Calculated properties

With LAK, we obtain for SrCaRu4P4 (space group Cmmm) (remark: doubtful: it includes the strain energy of another functional's geometry) a ΔE<sub>mix</sub> vs. I4/mmm SrRu<sub>2</sub>P<sub>2</sub> and I4/mmm CaRu<sub>2</sub>P<sub>2</sub> of 30.11 meV per atom.